Computed values

When Ru₅CrSi₄ (P4/mmm) is calculated with PBEsol (remark: not the ground state; doubtful), the spin polarisation near the Fermi level is 18.18 %.